Computed values

crystal	symmetry	theory	remark	O2 release energy [eV per molecule]
Ca2Bi2P3O12Cl	P1	r2SCAN+rVV10	the crystal is unstable	3.31